Simulation summary

We ran HSE06-D3(BJ)//r2SCAN+rVV10 with a ωB97M-V cluster correction on the etch step (*Si)2(*SiH)SiH + NF2(g) → (*Si)2(*SiH)Si• + NHF2(g) (NF2• taking H) on (2×1) Si(100) with one hydrogen atom chemisorbed on each atom of the surface dimers (simulation box with 1.18 nm² in-plane area) (remark: not checked against measurements) and found that its adsorption energy ΔE_ads of the unreacted species (more negative = more strongly bound) is -0.11 eV, its energy of reaction for infinitely separated reactants and products is 0.16 eV, its final-state energy relative to the separated reactants (products still adsorbed) is 0.00 eV and its energy required to desorb the volatile reaction product is 0.15 eV.
When the etch step (*O)2(*S)SiF + H2O(g) → (*O)(*S)SiF(OH) + *OH (H2O breaking the Si-O back bond; S in place of one of the site's O neighbours) on α-cristobalite SiO2(101) with 4.9 single Si-OH groups per nm² (periodic surface cell, 1.63 nm² in area) is calculated with HSE06-D3(BJ)//r2SCAN+rVV10 (remark: not checked against measurements), the adsorption energy E_ads prior to reaction, with negative values for exothermic adsorption is -0.61 eV, the energy of reaction, separated reactants to product is 0.43 eV and the reaction energy relative to the separated reactants, at the most favorable site found is -0.09 eV.